Calculations on NiZr4P [P4/mcc] with DFT-PBEsol yield a shear modulus G of 51 GPa and a Young modulus of 136 GPa.

With DFT-r2SCAN, we obtain for interstitial Ne in Gd2Si2O7 [P21/c] a binding energy for single-Ne insertion of -2.15 eV, a change in cell volume induced by one extra neon atom of 13.3 Å3 and a total magnetic moment of the cell with one extra Ne atom relative to the pristine cell of 0.00 Bohr magnetons.

Calculations on Mn5Mg4Te3O18 [C2/c] with r2SCAN+U yield a bulk modulus of 117 GPa.

Calculations on ZnBa3O4 [R-3c] with r2SCAN+rVV10 yield a shear modulus G of 36 GPa and a Young modulus of 94 GPa.